Computed values

Crystal & Symmetry & Case & Theory & Remark & Result & measured \\
\hline
ZrAu2Al & P63/mmc & - & GGA-PBEsol & - & density of states within about 0.2 eV of the Fermi level 0.500 states/eV per atom; shear modulus (Hill average) 56.89 GPa; Young's modulus (Hill average) 151.8 GPa; elastic constant C11 223.6 GPa; elastic constant C12 126.4 GPa; elastic constant C13 107.2 GPa & - \\
monoclinic HgCuF$_{5}$ & C2/m & Al-on-Hg substitution, substituted fraction x = 1/4 & SCAN0 & - & calculated gap between filled and empty levels 2.898 eV; net spin moment of the cell 1 μB; largest spin moment on one atom 1.331 μB & - \\
monoclinic Ti$_{8}$C$_{3}$N$_{4}$ & C2/m & neutral Ti-site vacancy (next to 3 C and 2 N), 30-atom host supercell & HSE & - & density of states within about 0.4 eV of the Fermi level 0.226 states/eV per atom & - \\
Mg3La3PdAu2 & P-62m & (10-10) surface, 13.4 Å film & r²SCAN & - & mean distance to the nearest neighbour 2.923 Å; distance between the film's outermost nuclei 12.06 Å; shortest distance between two atoms 2.725 Å & - \\
orthorhombic CrAsSe & Pca2$_{1}$ & neutral Cr antisite on the Se site, relative to the pure elements, supercell of 24 atoms & HSE & doubtful: it includes the strain energy of another functional's geometry & defect formation energy 4.07 eV & - \\
Cu3Au-type Ir$_{3}$Nb & - & Sb-on-Ir substitution, substituted fraction x = 1/24 & GGA-PBEsol & - & substitution energy 1.81 eV & - \\
LiCd2GaSe2S2 & Fmm2 & - & MACE-MPA-0 (machine-learned potential) & - & transverse speed of sound in a polycrystal 1.970 km/s; elastic Debye temperature 223.8 K & - \\
tetragonal ordered In$_{0.5}$Ga$_{0.5}$P & P4/mmm & - & WC+SOC & - & calculated band gap 0.00 eV & In0.5Ga0.5P (phase not stated): band gap 1.83 eV (p-type layer in tandem cell) \\
monoclinic Al$_{5}$In$_{3}$P$_{6}$Sb$_{2}$ & Cm & neutral Al-site vacancy (site 5 of 5), 48-atom host supercell & r²SCAN & - & density of states within about 0.4 eV of the Fermi level 0.187 states/eV per atom & - \\
Heusler AlCu$_{2}$Ti & - & Zn-on-Al substitution, substituted fraction x = 1/8 & optB88-vdW & - & density of states within about 0.4 eV of the Fermi level 0.439 states/eV per atom & - \\
cubic Ga$_{2}$Ti$_{6}$C & Fm$\bar{3}$m & (111)-oriented surface, slab thickness = 18.7 Å & AM05 & - & density of states within about 0.2 eV of the Fermi level 1.372 states/eV per atom; spin polarisation near the Fermi level 2.55 %; largest spin moment on one atom 0.721 μB & - \\
trigonal Sn$_{2}$InTe$_{3}$ & P$\bar{3}$m1 & (11$\bar{2}$0)-oriented surface, slab thickness = 6.6 Å & HSE & doubtful: it includes the strain energy of another functional's geometry & surface energy 0.31 J/m² & - \\
LaRh6Si3Sb & P-6m2 & Ge substituting for Si, 1 in 9 & r²SCAN & - & density of states within about 0.4 eV of the Fermi level 0.396 states/eV per atom & - \\
LaAg2Si2 & I4/mmm & As substituting for Si, 1 in 10 & HISS & - & density of states within about 0.4 eV of the Fermi level 0.176 states/eV per atom & - \\
CdHg2Se2Te & Cmc21 & (100) surface, 13.2 Å film & HSE & - & electron affinity 4.41 eV & - \\
trigonal In$_{3}$Pt$_{2}$ & P$\bar{3}$m1 & (0001)-oriented surface, slab thickness = 11.1 Å & r²SCAN & doubtful & work function 4.20 eV & - \\
orthorhombic Mo$_{2}$V & Cmcm & (010)-oriented surface, slab thickness = 13.0 Å & r²SCAN & - & mean distance to the nearest neighbour 2.628 Å; distance between the film's outermost nuclei 10.86 Å; shortest distance between two atoms 2.606 Å & - \\
trigonal ordered Ba$_{0.25}$Ca$_{0.75}$Pd$_{2}$ & P3m1 & - & r²SCAN & - & lattice constant a 5.480 Å; lattice constant c 9.030 Å & - \\
triclinic Ni$_{4}$Sr$_{4}$Sb$_{3}$AsN$_{2}$ & P1 & - & GGA-PBEsol & - & volume 20.3 Å³ per atom & - \\
Pt3Ag4 & R3 & neutral Pt-on-Ag antisite (site 1 of 2), 28-atom cell, Ag-rich & r2SCAN+SOC & doubtful: it includes the strain energy of another functional's geometry & defect formation energy -0.06 eV & - \\
Mg4Zn4S7Se & Pm & neutral Zn vacancy (site 3 of 4), 32-atom cell & DFT-LDA & - & net spin moment of the cell 1.926 μB; largest spin moment on one atom 0.284 μB & - \\
hexagonal molybdenum digermanide & P6$_{2}$22 & (11$\bar{2}$0)-oriented surface, slab thickness = 8.8 Å & r²SCAN & - & mean distance to the nearest neighbour 2.595 Å; distance between the film's outermost nuclei 7.381 Å; shortest distance between two atoms 2.569 Å & - \\
Mo2STe3 & C2/m & sheet, 2 layers & HISS+SOC & - & calculated band gap 1.13 eV & - \\
tetragonal ordered MgS$_{0.5}$Te$_{0.5}$ & I$\bar{4}$2d & (110)-oriented surface, slab thickness = 8.6 Å & MS1 & - & electron affinity 2.74 eV & - \\
monoclinic Cu$_{5}$Ni$_{2}$Co & Pm & neutral Ni antisite on the Cu site (next to 11 Cu and 1 Ni), relative to the pure elements, supercell of 32 atoms & GGA-PBEsol & - & defect formation energy 0.07 eV & - \\
LaAgW2O8 & I-4 & - & HSE & - & volume 14.3 Å³ per atom & - \\
L21 AlCo$_{2}$Ti & - & W-on-Al substitution, substituted fraction x = 1/8 & GGA-PBEsol & - & lattice constant a 5.795 Å; mean distance from the doped site to its 8 nearest neighbours 2.472 Å; change in volume per atom 1.740 % & - \\
tetragonal TaTi & P4/nmm & - & SG4 & - & energy of formation 0.07 eV per atom & - \\
hexagonal In$_{3}$RuY$_{3}$Ge$_{2}$ & P$\bar{6}$2m & (10$\bar{1}$0)-oriented surface, slab thickness = 18.8 Å & GGA-PBEsol & - & work function 3.32 eV & - \\
Mo2WPt6Cu3 & Cmmm & - & r²SCAN & - & energy of formation -0.30 eV per atom & - \\
cubic AlNiCoFe & F$\bar{4}$3m & Ru-on-Co substitution, substituted fraction x = 1/8 & GGA-PBEsol & doubtful & net spin moment of the cell 34.05 μB & - \\
MoIr6Rh & P-6m2 & neutral Rh-on-Ir antisite (site 1 of 2), 24-atom cell, from the pure elements & GGA-PBEsol & - & defect formation energy -0.04 eV & - \\